Calculated properties

Within r2SCAN+D3(BJ), CaClI in C2/m is found to have a lowest zone-center optical phonon frequency (negative if imaginary) of 43.08 cm-1.
Within DFT (r2SCAN), tetragonal BaCaMg in I4mm, #107 ((110) in-plane biaxial strain of -1%) is found to have a lowest zone-center optical phonon frequency (negative if imaginary) of 87.95 cm-1.
Within EAM (force field), TaNiCo4 in F-43m is found to have a lowest zone-center optical phonon frequency (negative if imaginary) of -54.50 cm-1.
Within DFT (PBEsol), Ru5Ni in P4/mmm is found to have a lowest zone-center optical phonon frequency (negative if imaginary) of 109.8 cm-1.
Within DFT (PBEsol), Sc4In2AlN7 in R3m is found to have a lowest zone-center optical phonon frequency (negative if imaginary) of 71.86 cm-1, a direction-averaged optical dielectric constant of 9.230, a lattice thermal conductivity (κxx + κyy + κzz)/3 at 300 K of 8.847 W/mK, a phonon thermal conductivity perpendicular to the c-axis at 300 K of 9.961 W/mK, an isotopically pure lattice thermal conductivity κ_pure at 300 K, averaged over x, y and z of 8.852 W/mK and a zero-frequency electronic refractive index (directional average) of 3.038.
Within DFT (r2SCAN), orthorhombic SiSe2 in C222_1, #20 is found to have a lowest zone-center optical phonon frequency (negative if imaginary) of -30.51 cm-1, a direction-averaged optical dielectric constant of 5.875 and a zero-frequency electronic refractive index (directional average) of 2.424.
tetragonal Rb2TeBr4 in I4/mmm, #139 was studied in PET-OMat-S (machine-learned potential), where its lowest zone-center optical phonon frequency (negative if imaginary) equals 25.44 cm-1.
monoclinic N2S3O in Cc, #9 was studied in r2SCAN+D3(BJ), where its lowest zone-center optical phonon frequency (negative if imaginary) equals 58.58 cm-1.
Within HISS, hexagonal SrLi2Al3 in P6/mmm, #191 is found to have a lowest zone-center optical phonon frequency (negative if imaginary) of 113.4 cm-1.
As measured, unstrained Nb2O5 (B, C2/c) has a refractive index of 2.64 (at 632.8 nm). R-Nb2O5 (+3.6% shear, axes [010] and [001]) was studied in DFT (r2SCAN), where its lowest zone-center optical phonon frequency (negative if imaginary) equals 125.1 cm-1, its direction-averaged optical dielectric constant equals 4.716 and its zero-frequency electronic refractive index (directional average) equals 2.171.
monoclinic K2HSCl in P2_1/m, #11 was studied in PET-MAD-S 1.6 (machine-learned potential), where its lowest zone-center optical phonon frequency (negative if imaginary) equals 55.59 cm-1.
CuSnBi in F-43m was studied in PET-OMat-S (machine-learned potential), where its lowest zone-center optical phonon frequency (negative if imaginary) equals 68.77 cm-1.